First-principles data

r²SCAN predicts that orthorhombic Li3Sr3Ni4N4 (#71) has an elastic stiffness constant C44 of 18.2 GPa, an elastic stiffness constant C55 of 20.8 GPa and an elastic stiffness constant C66 of 22.5 GPa.
r²SCAN predicts that monoclinic Ba2Pt6InGe (#12) has an elastic stiffness constant C44 of 35.2 GPa, an elastic stiffness constant C55 of 28.9 GPa, an elastic stiffness constant C66 of 37.3 GPa, an elastic stiffness constant C15 of -7.6 GPa, an elastic stiffness constant C25 of -15.6 GPa and an elastic stiffness constant C35 of -5.1 GPa.